Computed values

DFT-LDA run on Pb2TiMnO6 (space group P4/mmm) finished: cell volume per atom = 11.3 Å^3/atom
GFN1-xTB (tight binding) run on GeSi13 (space group R3) finished: cell volume per atom = 22.2 Å^3/atom